Mo(110) surface reaction step Al(CH3)3F(s) + MoF4(s) → Al(CH3)2F(s) + Mo(CH3)F4(s), with (s) denoting an adsorbed surface species / RPBE//rev-vdW-DF2 (remark: this method puts whole depositions too far uphill; a pose with a barely broken bond is lower) / reaction energy (each species adsorbed separately) -0.34 eV
CH3CH2CH2CH2* → CH3CH2CHCH2* + H* on Ru(10-15) / RPBE//rev-vdW-DF2 (remark: not checked against measurements) / reaction energy (each species adsorbed separately) -0.49 eV